Simulation summary

- AgRuTi4 (No. 123): PET-OMAD-S (machine-learned potential) shear modulus (VRH average) 63.13 GPa, Hill Young's modulus E_H 163.2 GPa, single-crystal elastic constant C11 241.3 GPa, single-crystal elastic constant C12 72.09 GPa, single-crystal elastic constant C13 99.67 GPa, single-crystal elastic constant C33 163.4 GPa
- Hg7MgS2Te6 (No. 6): PET-OMat-S (machine-learned potential) shear modulus (VRH average) 11.49 GPa, Hill Young's modulus E_H 30.33 GPa, maximum phonon frequency at Γ (simulation cell) 313.5 cm^-1, ν_VRH 0.320, longitudinal wave speed c_L in a polycrystal 2.533 km/s, transverse wave speed c_T in a polycrystalline solid 1.302 km/s